Computed values

DFT (r2SCAN) gives La6Ru3Te (space group P21/m) an average partial charge on lanthanum by Bader partitioning of 1.15 e, an average partial charge on ruthenium by Bader partitioning of -1.84 e and an average partial charge on tellurium by Bader partitioning of -1.36 e.